{"compound": "Sn7O8", "space_group": "F-43m", "method": "DFT (r2SCAN)", "density [g/cm³]": 4.96, "energy above competing phases [meV/atom]": 104, "cohesive energy [eV/atom]": 4.39}
{"compound": "HfW7", "space_group": "C2/m", "system": "(22-1) surface", "method": "DFT (r2SCAN)", "work function [eV]": 4.7}